Simulation summary

vacuum-separated Hf0.5Zr0.5O2 (100) slab containing 6 cation layers and constructed from the monoclinic structure (space group P21/c), Hf and Zr in alternate planes, with 2 H2O taken up on each face per 27 Å² cell by HSE06 on r2SCAN+rVV10 geometries (remark: not checked against measurements) → energy relative to the bulk monoclinic (P21/c) phase and free H2O at 0 K -6.9 meV per cation
substrate-free ZrO2 film 8 cation layers thick, cut parallel to the (100) plane of the tetragonal P42/nmc crystal, indexed on a 3.6 × 3.6 × 5.2 Å cell, with 2 H2O taken up on each face per 37 Å² cell by PBEsol on r2SCAN+rVV10 geometries (remark: not checked against measurements) → energy relative to the bulk monoclinic (P21/c) phase and free H2O at 0 K 115.1 meV per cation, energy of the crystal that it was cut from relative to the bulk monoclinic (P21/c) phase 78.7 meV per cation